Computed values

molybdenum phosphide MoP2 (Cmc21), (021)-oriented surface, outermost layer a half layer of P, subsurface P and Mo and, on the other side, outermost layer a half layer of P, subsurface P and P by r2SCAN => mean surface energy γ 1.61 J/m^2, mean direction-averaged surface stress (tensile positive) 2.9 N/m
barium iridium gallium phosphide BaIr2GaP (I4mm), (101)-oriented surface, outermost layer a half layer of Ba, subsurface Ir by r2SCAN => mean surface energy γ 1.32 J/m^2, mean direction-averaged surface stress (tensile positive) 0.2 N/m
Ca3Ga3Ge3O14 (P321), (10-11) surface, ending in Ca over 2 O and, on the other side, ending in O over Ga by r2SCAN => mean surface energy γ 0.88 J/m^2, mean direction-averaged surface stress (tensile positive) 0.9 N/m
calcium yttrium zirconium oxide CaY2ZrO6 (R3), (11-20)-oriented surface, outermost layer O, subsurface 2 O and, on the other side, outermost layer O, subsurface O and O by r2SCAN => mean surface energy γ 1.34 J/m^2, filled surface-state level above E_v 0.54 eV, empty surface state depth below E_C 0.53 eV, mean direction-averaged surface stress (tensile positive) 1.3 N/m